First-principles data

crystal  symmetry  case  functional  magnetic moment [μ_B/atom]
MgMnC2O6  R-3  (10-10)-plane biaxial strain: -1.5%  SOGGA11  0.50
TiBiS2  P-6m2  keeping the TiBiSe2 lattice  AM05+SOC  0.19
MgVO3  Cmcm  -2% uniaxial strain along [001]  HISS  0.20
Li2NiO2  R-3m  -  rev-vdW-DF2  0.40
VZrS3Se  Cm  -  PBEsol+SOC  0.17
Sr2LaFe3O9  P-3m1  -  r2SCAN+SOC  0.80
LaMn2SbAs  Cmcm  -  PBEsol+SOC  0.78
Ag3PdNi  P2/m  at a pressure of 16 GPa  HSE12  0.20
BaCrF6  R-3  -  MS-B86bl  0.25
Os2AlInO8  P-1  -  PBEsol  0.09
SrCoF6  R-3m  -  mBEEF  0.62
NiZnAl  P4_2/mmc  keeping the NiZnGa lattice  AM05  0.00
L21 MnPd2In  -  at a pressure of 2.5 GPa  LDA  1.00
Hf2CrN  P-3m1  -  LDA  0.00
WCu2Ni  P4/mmm  keeping the WRu2Ni lattice  PBEsol  0.57
GdGaO3  R-3c  keeping the GdAlO3 lattice  PBEsol  1.40